Calculated properties

Ca<sub>4</sub>IrCu (space group C2/c, no. 15) by PET-OMAD-S (machine-learned potential) -> ΔH<sub>f</sub> -0.19 eV atom⁻¹
TiSnS2Se2 (space group P3m1) by HSE12 -> calculated maximum gap around the Fermi energy 1.073 eV, calculated HOMO-LUMO gap 1.073 eV
Ta<sub>4</sub>Co<sub>3</sub> (space group P6/mmm, no. 191), neutral boron in an interstitial position, cell size N<sub>atoms</sub> = 28 by r2SCAN -> max. displacement of host atoms 0.552 Å
HfV<sub>2</sub>Mo<sub>3</sub>Si<sub>3</sub> (space group Amm2, no. 38) by r2SCAN -> atomic volume 14.8 Å³/atom
Zr<sub>2</sub>PdGa (space group P4/mmm, no. 123) by LDA (remark: doubtful) -> ⟨v<sub>F</sub>⟩ 3.783 10⁵ m/s
ordered ZnS<sub>0.25</sub>Se<sub>0.75</sub> (0 1 0) (space group Cm, no. 8), film 5.9 angstroms in thickness by BEEF-vdW -> E<sub>vac</sub> − E<sub>VBM</sub> 6.04 eV
Sn2Si5 (space group C2/m), Bi substituting for Si (site 2 of 5), 1 in 30 by TASK (remark: doubtful) -> total magnetization of the cell 0.250 Bohr magnetons, maximum local spin moment 0.024 Bohr magnetons
SnSi<sub>8</sub>C (0 1 0) (space group Cm, no. 8), film 3.7 angstroms in thickness by PBEsol -> E<sub>vac</sub> − E<sub>VBM</sub> 5.17 eV
Mn<sub>2</sub>IrAl (space group F-43m, no. 216) by r²SCAN+rVV10 -> ΔH<sub>f</sub> -0.53 eV atom⁻¹
BaAg<sub>2</sub>Ge<sub>2</sub> (1 0 0) (space group I4/mmm, no. 139), film 9.1 angstroms in thickness by HSE06 (remark: doubtful: it includes the strain energy of another functional's geometry) -> surface formation energy 0.77 J/m^2
C54 RuAl<sub>2</sub>, tellurium dopant on a ruthenium site, 1/8 substitution by r2SCAN -> lattice parameter along the a axis 4.710 Å, b-axis lattice constant 8.151 Å, unit cell dimension c 9.060 Å, ⟨d⟩ from the doped site to its 10 NNs 2.788 Å, ΔV<sub>atom</sub>/V<sub>atom</sub> 5.438 %
KLaTi<sub>2</sub>O<sub>6</sub> (space group P4/mmm, no. 123), neutral lithium in an interstitial position, 40-atom simulation cell, with respect to the elemental phases by MACE-MPA-0 (machine-learned potential) -> energy of formation 0.26 eV